{"compound": "amorphous HfO2 surface bearing 6.7 OH groups per nm²", "system": "reaction [C6H5N]H* + ZnEt2 → [C6H5N]ZnEt* + C2H6 (ZnEt2 = diethylzinc) at a full inhibitor layer of aniline (bound by aniline + OH* → C6H6N* + H2O; 4.2 per nm²), surface cell area 1.19 nm², p = 10 Pa", "method": "transition-state theory on r²SCAN+rVV10", "remark": "not checked against measurements; one patch of a glass that a learned potential made; with estimated vibrations", "log10 of the site-normalized net reaction rate in s⁻¹ at 150 °C, with competing channels neglected": -14.3, "log10 of the site-normalized net reaction rate in s⁻¹ at 250 °C, with competing channels neglected": -11.9, "log10 of the site-normalized net reaction rate in s⁻¹ at 350 °C, with competing channels neglected": -10.3}